Calculated properties

When gamma-TiAl is calculated with WC, the calculated band gap is 0.00 eV. As measured, TiAl (phase not stated) has a band gap of 0 eV (metallic, no gap).